Simulation summary

At the r²SCAN+U level, monoclinic Ca2MnSbO6 (P2_1/m) (at T = 300 K) shows an intragrain lattice thermal conductivity along a for a grain size of 100 nm of 3.2 W/mK, a lattice thermal conductivity κL of an individual 100 nm crystallite along the b axis of 4.3 W/mK and a κL along c in a single 100 nm grain of 3.1 W/mK.

According to r2SCAN, tetragonal Cu2InAlS4 (I-42m) (at T = 300 K) has an intragrain lattice thermal conductivity along a for a grain size of 100 nm of 2.8 W/mK, a lattice thermal conductivity κL of an individual 100 nm crystallite along the b axis of 2.8 W/mK and a κL along c in a single 100 nm grain of 2.2 W/mK.

At the r²SCAN+U level, layered Li2MnO3 (C2/m) (at 300 K) shows an intragrain lattice thermal conductivity along a for a grain size of 100 nm of 8.7 W/mK, a lattice thermal conductivity κL of an individual 100 nm crystallite along the b axis of 8.2 W/mK and a κL along c in a single 100 nm grain of 5.2 W/mK.

At the r²SCAN+rVV10 level, orthorhombic CdSnSbP (I2_12_12_1) (at T = 600 K) shows an intragrain lattice thermal conductivity along a for a grain size of 100 nm of 1.3 W/mK, a lattice thermal conductivity κL of an individual 100 nm crystallite along the b axis of 1.6 W/mK and a κL along c in a single 100 nm grain of 1.2 W/mK.

At the r2SCAN level, rhombohedral Gd6WO12 (R-3) (at T = 300 K) shows an intragrain lattice thermal conductivity along a for a grain size of 100 nm of 2.5 W/mK, a lattice thermal conductivity κL of an individual 100 nm crystallite along the b axis of 2.5 W/mK and a κL along c in a single 100 nm grain of 3.2 W/mK.

According to r2SCAN, FeV2Se4 (Cm) (at 600 K) has an intragrain lattice thermal conductivity along a for a grain size of 100 nm of 1.1 W/mK, a lattice thermal conductivity κL of an individual 100 nm crystallite along the b axis of 1.6 W/mK and a κL along c in a single 100 nm grain of 0.96 W/mK.

According to r²SCAN+U, NASICON-type Li3Fe2(PO4)3 (at T = 600 K) has an intragrain lattice thermal conductivity along a for a grain size of 100 nm of 1.8 W/mK, a lattice thermal conductivity κL of an individual 100 nm crystallite along the b axis of 1.8 W/mK and a κL along c in a single 100 nm grain of 1.7 W/mK.

At the r²SCAN+rVV10 level, Ba2GeP2 (P21/c) (at 300 K) shows an intragrain lattice thermal conductivity along a for a grain size of 100 nm of 1.4 W/mK, a lattice thermal conductivity κL of an individual 100 nm crystallite along the b axis of 1.6 W/mK and a κL along c in a single 100 nm grain of 1.6 W/mK.

At the r2SCAN level, orthorhombic BaMgO2 (Cmcm) (at T = 600 K) shows an intragrain lattice thermal conductivity along a for a grain size of 100 nm of 3.5 W/mK, a lattice thermal conductivity κL of an individual 100 nm crystallite along the b axis of 1.9 W/mK and a κL along c in a single 100 nm grain of 2.9 W/mK.

At the r2SCAN level, β-CaSiO3 (P-1) (at T = 300 K) shows an intragrain lattice thermal conductivity along a for a grain size of 100 nm of 3.1 W/mK, a lattice thermal conductivity κL of an individual 100 nm crystallite along the b axis of 4.2 W/mK and a κL along c in a single 100 nm grain of 2.7 W/mK.

At the r²SCAN+rVV10 level, orthorhombic Sr2SiSe4 (Ama2) (at T = 300 K) shows an intragrain lattice thermal conductivity along a for a grain size of 100 nm of 0.56 W/mK, a lattice thermal conductivity κL of an individual 100 nm crystallite along the b axis of 0.58 W/mK and a κL along c in a single 100 nm grain of 0.62 W/mK.

At the r2SCAN level, trigonal LiRhS2 (P-3m1) (at T = 300 K) shows an intragrain lattice thermal conductivity along a for a grain size of 100 nm of 11 W/mK, a lattice thermal conductivity κL of an individual 100 nm crystallite along the b axis of 11 W/mK and a κL along c in a single 100 nm grain of 1.3 W/mK.

At the r2SCAN level, orthorhombic InP4N7 (Pmn2_1) (at T = 600 K) shows an intragrain lattice thermal conductivity along a for a grain size of 100 nm of 2.6 W/mK, a lattice thermal conductivity κL of an individual 100 nm crystallite along the b axis of 4.1 W/mK and a κL along c in a single 100 nm grain of 3.6 W/mK.

According to r²SCAN+U, orthorhombic NiTi2O5 (Cmcm) (at T = 300 K) has an intragrain lattice thermal conductivity along a for a grain size of 100 nm of 6.0 W/mK, a lattice thermal conductivity κL of an individual 100 nm crystallite along the b axis of 4.8 W/mK and a κL along c in a single 100 nm grain of 4.8 W/mK.

According to r2SCAN, trigonal SrMnPtO6 (P312) (at T = 300 K) has an intragrain lattice thermal conductivity along a for a grain size of 100 nm of 5.5 W/mK, a lattice thermal conductivity κL of an individual 100 nm crystallite along the b axis of 5.5 W/mK and a κL along c in a single 100 nm grain of 2.4 W/mK.

At the r2SCAN level, Sr2Cu2HfS5 (C2/m) (at 300 K) shows an intragrain lattice thermal conductivity along a for a grain size of 100 nm of 0.94 W/mK, a lattice thermal conductivity κL of an individual 100 nm crystallite along the b axis of 2.5 W/mK and a κL along c in a single 100 nm grain of 0.81 W/mK.